trigonal NiRh3Ga2(10-10) slab (No. 164), RhGa-terminated, with NiRh beneath by r2SCAN meta-GGA -> work function 4.50 eV